an orthorhombic (Pca2_1) HfO2(001) ferroelectric capacitor with Ir(110) electrodes at zero bias (8-cation-layer monodomain film, abrupt interfaces, face-centered cubic iridium strained to match, cubic fluorite as the polarization reference) was studied in r2SCAN+rVV10 (remark: not checked against measurements), where its minimum in-plane principal strain applied to the electrode to match the film (positive for tension) equals -4.0 % and its principal strain ε_max of the electrode constrained to the film lattice (negative if compressive) equals -2.3 %.